crystal; symmetry; system; functional; remark; cell spin magnetic moment [μ_B]; highest spin magnetic moment among all atomic sites [μ_B]
wurtzite ZnO; -; O-site N (N_O), 5.56% N; PBEsol+D3; -; 0.958; 0.353
tetragonal YSc₂In₂N₅; I4mm, tetragonal; Sc-site Ti (Ti_Sc) (site 2 of 2), 25% Ti; vdW-DF-C09; doubtful; 0.255; 0.149
Cd4S3Se; P3m1; Cu substituting for Cd (site 4 of 4), 1 in 16; DFT-PBEsol; doubtful; 0.366; 0.113
monoclinic SiGe₅N₈; Pm, monoclinic; neutral Ge-site vacancy (V_Ge) (site 3 of 5), 28-atom cell; DFT-PBEsol; doubtful: the cell isn't fully relaxed; 3.722; 0.701
trigonal Zn₆SSe₅; P3m1, trigonal; neutral Zn-site vacancy (V_Zn) (site 3 of 6), 48-atom cell; DFT-PBEsol; doubtful; 0.161; 0.021
Na3CaYSe4; P-43m; Ti substituting for Y, 1 in 4; DFT-r2SCAN; -; 1.002; 0.945
β-AlGaO₃; C2/m, monoclinic; Al-site Zn (Zn_Al), 25% Zn; DFT-PBE; -; 1; 0.179
tetragonal HfZrSi₂O₈; I4̄m2, tetragonal; Si-site Fe (Fe_Si) (site 2 of 2), 25% Fe; DFT-PBE; doubtful; 4; 3.037